Computed values

[r2SCAN] TiN [Fm-3m], in tension along [111], other stresses relaxed (remark: past the first instability in r2SCAN): volume change at 32.5% tensile strain = 22.8 %, volume change at 35% tensile strain = 25.1 %, volume change at 37.5% tensile strain = 27.3 %, volume change at 40% tensile strain = 29.5 %, volume change at 42.5% tensile strain = 31.4 %, volume change at 45% tensile strain = 33.4 %
[transition-state theory with Eckart tunneling on PBE0-D3(BJ)//ωB97X-D3(BJ)] gas-phase protolysis Rh(acac)(cod) + HI → Rh(cod)I + Hacac, Hacac: acetylacetone (enol), acac: acetylacetonate, cod: 1,5-cyclooctadiene (remark: the same calculation in ωB97M-V missed its lab check on rates): log10 of the high-pressure-limit rate constant (cm³ molecule⁻¹ s⁻¹) at 100 °C = -14.4, log10 of the high-pressure-limit rate constant (cm³ molecule⁻¹ s⁻¹) at 200 °C = -14.4, log10 of the high-pressure-limit rate constant (cm³ molecule⁻¹ s⁻¹) at 300 °C = -14.3, log10 of the high-pressure-limit rate constant (cm³ molecule⁻¹ s⁻¹) at 400 °C = -14.2
[RPBE + defect scattering theory] pentamolybdenum trisilicide [I4/mcm, #140], chlorine interstitial (Cl_i) (remark: not checked against measurements; a host atom left its site as it relaxed): Δρ0,avg/c in the dilute limit = 63.4 μΩ cm per at.%
[ωB97M-V//ωB97X-D3(BJ)] gas-phase dissociation 4-MeOC6H4NH2⁺ → C7H7O⁺ (SMILES COc1cc[c]cc1) + NH2, parent molecule: 4-methoxyaniline (remark: not checked against measurements; a ground state's spin is unsure): fragmentation energy at 0 K = 5.57 eV
[rev-vdW-DF2] reaction Ru(Me-amd)2* → Ru(Me-amd)* + Me-amd* on Ru(0001), Me-amd: N,N'-dimethylacetamidinate: d(Ru–N) at the transition state for the bond being cleaved = 2.55 Å, magnitude of the TS imaginary frequency with the slab atoms held fixed = 140 cm-1, net Bader charge on the adsorbate in the activated complex = -0.20 e, zero-point vibrational energy correction to the forward reaction barrier = -0.02 eV
[r2SCAN+rVV10] (2×1) Si(001) with H termination everywhere else, band of the symmetric Si-H stretch of SiH3 bonded to Si (one mode per cell) at the reacting site after the step Si2H6(g) → SiH3* + SiH3* (at the two atoms of one dimer (bare Si and bare Ge)), 2.4 nm² surface cell (remark: not checked against measurements; this method's intensities are noisy on Si and Ge, and weak ones by twofold or more; the product may have lower forms): IR intensity per cell with the field normal to the surface = 12 km/mol
[HSE06 (relaxed in HSE06)] N_O defect in melt-quenched amorphous InGaZnO4 (quench rate: 270 K/ps), O position, pre-defect bond distances (Å): 1.88 (Ga), 2.08 (In), 2.28 (Zn), 2.36 (In), EC − EF = 0, ref. ½N2 and ½O2 (remark: a learned potential made the glass; not checked against measurements, and a related check on crystals missed; one site in one model; includes a lasting rearrangement of the glass): formation energy in charge state +1 = 5.92 eV
[r2SCAN] hydrogen interstitial (H_i) in amorphous In-Zn oxide with In:Zn = 1:3, 153-atom supercell, sample 7 (remark: a learned potential made the glass; not checked against measurements; the RPA puts such levels lower in energy; the trap may ionise in a larger cell): +1/-1 transition level depth below the conduction band edge, from the global-minimum site of each charge state = -1.19 eV
[PBEsol on HSE06 geometries] β-silicon nitride, tantalum interstitial (Ta_i), charge +2, spin 3/2, about S6 symmetry, nucleus: Si with 4 N at 1.73 to 1.74 Å, 5.76 Å from the atom with the most spin, mean of 6 alike: site spin magnetisation (Voronoi-cell integration) = 0.001 electrons
[PBEsol] Cd grain-boundary diffusion in fcc Cu along the Σ5 (210)[001] symmetric tilt boundary (remark: the same calculation in r2SCAN missed its lab check; may depend on the cell's width): energy change on segregation from the lowest-energy site in bulk Cu (negative if energetically favourable) = -0.84 eV
[r2SCAN+rVV10] (101)-oriented alpha-cristobalite SiO2 with a silanol number of 4.9 OH/nm2 (all single silanols), reaction O-H* + SiH3(NMe2) → O-SiH3* + HNMe2 (first ligand exchange), cell area 1.63 nm²: calculated thin-slab band gap with surface states for the starting surface = 6.71 eV, calculated band gap Eg of the thin slab with surface states at the transition-state geometry = 5.81 eV, calculated E_gap (thin slab, incl. surface states, after reaction, any gas product removed) = 6.50 eV
[r2SCAN+rVV10] tBuOH adsorbed on bare W(110), undissociated, 0.88 molecules/nm²: minimum O-W distance between adsorbate O and surface W = 2.20 Å, largest-magnitude change in C-O bond length on adsorption (signed) = 0.053 Å, maximum change in C–C bond length upon adsorption = -0.012 Å
[PBEsol on HSE06 geometries] monoclinic hafnium oxide [P2_1/c, #14], niobium at the hafnium position (Nb_Hf), charge -1, spin 1, about C1 symmetry, nucleus: Hf with 7 O at 2.05 to 2.26 Å, 3.39 Å from the atom with the most spin: site spin magnetisation (Voronoi-cell integration) = 0.021 electrons
[r2SCAN with semicore states] amorphous Ga-Zn mixed oxide with a molar Ga-to-Zn ratio of 2:1, O atom (bonded to 2 Ga and 2 Zn at 1.90 to 2.16 Å), melt-quench model no. 1, without defects (remark: such values missed their lab check; a learned potential made the glass): ¹⁷O quadrupole coupling constant (C_Q) = 4.19 MHz
[optB88-vdW//rev-vdW-DF2] the reaction SiCl2OCH(CH3)2* → CH3CH(CH3)O* + SiCl2* on Si-terminated C49-TiSi2(021) (axes a < c < b) (remark: not checked against measurements): reaction energy at infinite separation of the adsorbed species = -0.30 eV
[CCSD(T)//ωB97X-D3(BJ)] gas-phase dissociative ionization e⁻ + P(NMe2)2 → P(NMe2) + NMe2⁺ + 2 e⁻ (remark: not checked against measurements; spin-contaminated; a ground state's spin is unsure; the ion is taken intact, though it has a lower isomer): 0 K thermochemical limit for the reaction = 11.70 eV